compound & symmetry & case & theory & remark & result \\
\hline
Ba$_3$ZrPb$_2$O$_9$ & No. 123 & - & PBEsol & doubtful & DOS near E$_F$ (about ±0.4 eV) 0.049 states/eV per atom \\
WTa$_3$Se$_4$Te$_4$ & No. 156 & +1.5% uniaxial strain along [0001], other dimensions held & LDA & doubtful & DOS near E$_F$ (about ±0.4 eV) 0.596 states/eV per atom \\
hafnium molybdenum selenide HfMoSe₄ & P3̄m1 & +1.5% biaxial strain in the (0001) plane & r2SCAN+rVV10 & - & DOS near E$_F$ (about ±0.4 eV) 0.145 states/eV per atom \\
Cd$_2$SeS & No. 123 & - & rev-vdW-DF2 & doubtful & DOS near E$_F$ (about ±0.4 eV) 0.131 states/eV per atom \\
C14 ZrMn$_2$ & No. 194 & - & LDA & - & DOS near E$_F$ (about ±0.4 eV) 1.344 states/eV per atom \\
LaCrTeO6 & P-31m & - & SCAN & - & DOS near E$_F$ (about ±0.4 eV) 0.281 states/eV per atom; spin polarization P close to the Fermi level 58.64 %; maximum spin magnetic moment on a single atom 2.362 μB \\
Hf2Zr3TiN6 & Cm & - & PBE & - & DOS near E$_F$ (about ±0.4 eV) 0.351 states/eV per atom \\
Sn$_3$As$_4$ & No. 176 & - & PBE+D3(BJ) & - & DOS near E$_F$ (about ±0.4 eV) 0.288 states/eV per atom \\
Zr$_4$Bi$_5$P$_3$ & No. 6 & - & revPBE & - & DOS near E$_F$ (about ±0.4 eV) 0.488 states/eV per atom \\
Ru$_{11}$Mo & No. 25 & - & MS2 & - & DOS near E$_F$ (about ±0.4 eV) 0.790 states/eV per atom \\
Sn$_3$C$_2$Ge & No. 156 & - & TPSS & - & DOS near E$_F$ (about ±0.4 eV) 0.197 states/eV per atom \\
Hf$_3$NbO$_8$ & No. 115 & - & PW91 & doubtful: the average over energy may be far from the value at the Fermi level itself, and can even change the other way & DOS near E$_F$ (about ±0.4 eV) 0.259 states/eV per atom \\
AlB$_5$N$_3$P$_3$ & No. 38 & - & PBE+D3(BJ) & doubtful & DOS near E$_F$ (about ±0.4 eV) 0.135 states/eV per atom \\
titanium rhenium selenide Ti₃ReSe₈ & P6̄m2 & at 0.5 GPa & GFN1-xTB (tight binding) & doubtful: it relaxed to a cell whose proportions differ from the given one's by over 8% & DOS near E$_F$ (about ±0.4 eV) 0.917 states/eV per atom \\
Au$_2$CuSn$_3$ & No. 194 & -0.75% biaxial strain in the (0001) plane & PBEsol & - & DOS near E$_F$ (about ±0.4 eV) 0.337 states/eV per atom; strain energy 1.409 meV/atom; half-trace of the in-plane stress tensor (compression negative) -1.266 GPa \\
NbWAl$_{10}$ & No. 149 & +0.75% biaxial strain in the (0001) plane & LDA & doubtful & DOS near E$_F$ (about ±0.4 eV) 0.309 states/eV per atom \\